compound  symmetry  functional  remark  result
Rb2Mn(SO4)2·6H2O  P21/c  r2SCAN+U  -  frequency of the highest phonon mode 3520 cm⁻¹; ω_LO,max at Γ 3520 cm⁻¹; centroid of the phonon DOS 913 cm⁻¹; Debye temperature from the first moment of the phonon density of states 1751 K; largest gap in the vibrational density of states (VDOS) 1619 cm⁻¹; ZPVE 169.7 meV per atom
double perovskite FeIrO6Sr2  C2/m  r2SCAN+U  has imaginary modes; may be too low, without LO-TO splitting  frequency of the highest phonon mode 765 cm⁻¹